First-principles data

According to optB88-vdW, CuLiAuPSe₄ in I4̄, #82 (remark: doubtful: the cell and its end members may not have kept one structure) has an enthalpy of mixing ΔH_mix from the I4̄2m end members AuCu₂PSe₄ and AuLi₂PSe₄ of 0.540 meV atom⁻¹.